{"formula": "Nb11Pt2N10", "sg": "R3m, No. 160", "xc": "DFT (r2SCAN)", "mass per unit volume [g/cm³]": 9.67, "energy above the convex hull of competing phases [meV/atom]": 85, "cohesive energy [eV per atom]": 6.82, "D(EF) [per eV per atom]": 0.25}
{"formula": "Ca2HgN2", "sg": "I4/mmm", "xc": "r²SCAN+rVV10", "mass per unit volume [g/cm³]": 6.07, "energy above the convex hull of competing phases [meV/atom]": 38, "cohesive energy [eV per atom]": 3.68, "D(EF) [per eV per atom]": 0.07}
{"formula": "V2CuK2O8", "sg": "P21, No. 4", "xc": "r²SCAN+U", "mass per unit volume [g/cm³]": 3.05}
{"formula": "Zn2SbI", "sg": "I-42d", "xc": "r²SCAN+rVV10", "mass per unit volume [g/cm³]": 5.19, "energy above the convex hull of competing phases [meV/atom]": 40, "cohesive energy [eV per atom]": 2.14}
{"formula": "Y2Ca3O6", "sg": "P-3m1, No. 164", "xc": "DFT (r2SCAN)", "mass per unit volume [g/cm³]": 4.28, "energy above the convex hull of competing phases [meV/atom]": 56, "cohesive energy [eV per atom]": 6.33}
{"formula": "Os2BaSi2", "sg": "I4/mmm, No. 139", "xc": "DFT (r2SCAN)", "mass per unit volume [g/cm³]": 9.30, "energy above the convex hull of competing phases [meV/atom]": 77, "cohesive energy [eV per atom]": 5.99, "D(EF) [per eV per atom]": 0.39}
{"formula": "RhLaSe3", "sg": "Pnma, No. 62", "xc": "r²SCAN+rVV10", "mass per unit volume [g/cm³]": 7.23, "energy above the convex hull of competing phases [meV/atom]": -2, "cohesive energy [eV per atom]": 5.05}
{"formula": "Sc2Pt2O7", "sg": "C2/c, No. 15", "xc": "DFT (r2SCAN)", "mass per unit volume [g/cm³]": 7.24, "energy above the convex hull of competing phases [meV/atom]": 96, "cohesive energy [eV per atom]": 5.63}
{"formula": "CuLiO2", "sg": "P-4m2, No. 115", "xc": "r²SCAN+U", "mass per unit volume [g/cm³]": 4.35, "energy above the convex hull of competing phases [meV/atom]": 49}
{"formula": "PdY2N", "sg": "Cmcm, No. 63", "xc": "DFT (LDA)", "mass per unit volume [g/cm³]": 7.18, "energy above the convex hull of competing phases [meV/atom]": 132, "D(EF) [per eV per atom]": 0.64}
{"formula": "Zr9C6As4", "sg": "R-3m, No. 166", "xc": "DFT (r2SCAN)", "mass per unit volume [g/cm³]": 6.56, "energy above the convex hull of competing phases [meV/atom]": 146, "cohesive energy [eV per atom]": 6.65, "D(EF) [per eV per atom]": 0.44}
{"formula": "La3Cu5", "sg": "Cmcm", "xc": "DFT (r2SCAN)", "mass per unit volume [g/cm³]": 7.00, "energy above the convex hull of competing phases [meV/atom]": 9, "cohesive energy [eV per atom]": 4.09, "D(EF) [per eV per atom]": 0.71}